Calculated properties

crystal; case; method; remark; ⁶⁹Ga quadrupolar coupling constant CQ [MHz]; N↑ − N↓ in the atom's Voronoi cell [electrons]
GaN; Ca substituting for Ga paired with Fe substituting for Ga, charge +1, spin 5/2, about Cs symmetry, nucleus: Ga with 4 N at 1.92 to 1.97 Å, 6.24 Å from the atom with the most spin, mean of 2 alike; PBEsol on HSE06 geometries; "the ground state is unsure; not a gapped ground state in this method"; 15.4; -0.002
monoclinic Ga₂O₃; Zr substituting for Ga paired with an O self-interstitial, charge 0, spin 1/2, on the Ga site with 6 O at a mean 2.00 Å, about C1 symmetry, nucleus: Ga with 5 O at 1.86 to 2.00 Å, 2.0 Å from the atom with the most spin; r²SCAN on HSE06 geometries; this charge is never the stable one; 21.1; -0.009